BiOsO4 (C2/c), transition: Néel by r²SCAN linear response → Weiss temperature from linear-response exchange parameters -552 K, magnon bandwidth from linear-response theory 146 meV, magnon velocity v_m calculated by the linear-response method 63.9 km/s
LiCu3O4 (P-1) by r²SCAN linear response → Weiss temperature from linear-response exchange parameters -45 K